DFT results

formula	space group	system	theory	remark	isotropic component of the aluminum-27 hyperfine interaction [MHz]	axial part b of the aluminum-27 hyperfine interaction (A∥ = A_iso + 2b) [MHz]
wurtzite AlN	P63mc	C on N's site next to Mg on Al's site, charge -1, spin 1/2, about C3v symmetry, nucleus: Al with 3 N at 1.89 to 1.92 Å and 1 C at 1.91 Å, 1.91 Å from the atom with the most spin, mean of 3 alike	r²SCAN on HSE06 geometries	the isotropic part lacks core polarization	-31.8	1.63
alpha-Al2O3	R-3c, #167	La replacing Al adjacent to Mg replacing Al, charge 0, spin 1/2, about C1 symmetry, nucleus: Al with 6 O at 1.79 to 2.00 Å, 1.97 Å from the atom with the most spin	r²SCAN on HSE06 geometries	the isotropic part lacks core polarization	-12.6	0.60